r2SCAN + spin-orbit coupling predicts that holes in Rb4SnO4 [P-1] (remark: The holes are so heavy that they may hop rather than move in bands, which the calculation assumes) has a thermopower at room temperature for a doping level of 1e+18 cm⁻³ of 697 μV/K, a thermopower at room temperature for a doping level of 1e+19 cm⁻³ of 499 μV/K, a thermopower at room temperature for a doping level of 1e+20 cm⁻³ of 303 μV/K and a thermopower at room temperature for a doping level of 1e+21 cm⁻³ of 118 μV/K.

HSE06 + spin-orbit coupling gives conduction-band electrons in Bi3SeS3 [P21/m] a thermopower at room temperature for a doping level of 1e+18 cm⁻³ of -2 μV/K, a thermopower at room temperature for a doping level of 1e+19 cm⁻³ of -2 μV/K, a thermopower at room temperature for a doping level of 1e+20 cm⁻³ of -1 μV/K and a thermopower at room temperature for a doping level of 1e+21 cm⁻³ of 2 μV/K.

HSE06 + spin-orbit coupling predicts that free holes in PdLaSbO6 [P-31c] (remark: The holes are so heavy that they may hop rather than move in bands, which the calculation assumes) has a thermopower at room temperature for a doping level of 1e+18 cm⁻³ of 782 μV/K, a thermopower at room temperature for a doping level of 1e+19 cm⁻³ of 584 μV/K, a thermopower at room temperature for a doping level of 1e+20 cm⁻³ of 387 μV/K and a thermopower at room temperature for a doping level of 1e+21 cm⁻³ of 197 μV/K.

r2SCAN + spin-orbit coupling gives conduction-band electrons in MgCaSrAsP [Cmc21] a thermopower at room temperature for a doping level of 1e+18 cm⁻³ of -403 μV/K, a thermopower at room temperature for a doping level of 1e+19 cm⁻³ of -213 μV/K, a thermopower at room temperature for a doping level of 1e+20 cm⁻³ of -69 μV/K and a thermopower at room temperature for a doping level of 1e+21 cm⁻³ of -31 μV/K.

r2SCAN + spin-orbit coupling gives free holes in Pt2Nd2O7 [Fd-3m] (remark: The undoped crystal's own electrons and holes change the coefficient by 10 μV/K or more up to 10¹⁸ per cm³ at 900 K, and the second set's often at heavier doping and lower temperature too. Those values hang on the gap, and on giving electrons and holes the same relaxation time. r2SCAN usually makes a gap too narrow. In the DFT code and without spin-orbit coupling, HSE06 gives these bands a gap of 2.67 eV; The holes are so heavy that they may hop rather than move in bands, which the calculation assumes) a thermopower at room temperature for a doping level of 1e+18 cm⁻³ of 777 μV/K, a thermopower at room temperature for a doping level of 1e+19 cm⁻³ of 579 μV/K, a thermopower at room temperature for a doping level of 1e+20 cm⁻³ of 381 μV/K and a thermopower at room temperature for a doping level of 1e+21 cm⁻³ of 190 μV/K.

HSE06 + spin-orbit coupling gives holes in Ba3ZnSb2O9 [P63/mmc] a thermopower at room temperature for a doping level of 1e+18 cm⁻³ of 729 μV/K, a thermopower at room temperature for a doping level of 1e+19 cm⁻³ of 531 μV/K, a thermopower at room temperature for a doping level of 1e+20 cm⁻³ of 335 μV/K and a thermopower at room temperature for a doping level of 1e+21 cm⁻³ of 145 μV/K.

r2SCAN + spin-orbit coupling predicts that free holes in Cd2Na14O9 [P-3] (remark: The holes are so heavy that they may hop rather than move in bands, which the calculation assumes) has a thermopower at room temperature for a doping level of 1e+18 cm⁻³ of 846 μV/K, a thermopower at room temperature for a doping level of 1e+19 cm⁻³ of 647 μV/K, a thermopower at room temperature for a doping level of 1e+20 cm⁻³ of 449 μV/K and a thermopower at room temperature for a doping level of 1e+21 cm⁻³ of 252 μV/K.

HSE06 + spin-orbit coupling gives conduction-band electrons in chalcopyrite BeSiN2 [I-42d] a thermopower at room temperature for a doping level of 1e+18 cm⁻³ of -381 μV/K, a thermopower at room temperature for a doping level of 1e+19 cm⁻³ of -201 μV/K and a thermopower at room temperature for a doping level of 1e+20 cm⁻³ of -93 μV/K.

HSE06 gives holes in NdSF [P4/nmm] a thermopower at room temperature for a doping level of 1e+18 cm⁻³ of 574 μV/K, a thermopower at room temperature for a doping level of 1e+19 cm⁻³ of 377 μV/K, a thermopower at room temperature for a doping level of 1e+20 cm⁻³ of 186 μV/K and a thermopower at room temperature for a doping level of 1e+21 cm⁻³ of 47 μV/K.

r2SCAN + spin-orbit coupling gives free holes in PtMgBa3O6 [R-3c] (remark: The holes are so heavy that they may hop rather than move in bands, which the calculation assumes) a thermopower at room temperature for a doping level of 1e+18 cm⁻³ of 736 μV/K, a thermopower at room temperature for a doping level of 1e+19 cm⁻³ of 538 μV/K, a thermopower at room temperature for a doping level of 1e+20 cm⁻³ of 339 μV/K and a thermopower at room temperature for a doping level of 1e+21 cm⁻³ of 135 μV/K.

HSE06 + spin-orbit coupling predicts that conduction-band electrons in CdAg2GeTe2Se2 [Fmm2] has a thermopower at room temperature for a doping level of 1e+18 cm⁻³ of -180 μV/K, a thermopower at room temperature for a doping level of 1e+19 cm⁻³ of -63 μV/K and a thermopower at room temperature for a doping level of 1e+20 cm⁻³ of -40 μV/K.

HSE06 + spin-orbit coupling gives electrons in OsGe2 [C2/m] a thermopower at room temperature for a doping level of 1e+18 cm⁻³ of -208 μV/K, a thermopower at room temperature for a doping level of 1e+19 cm⁻³ of -334 μV/K, a thermopower at room temperature for a doping level of 1e+20 cm⁻³ of -151 μV/K and a thermopower at room temperature for a doping level of 1e+21 cm⁻³ of -41 μV/K.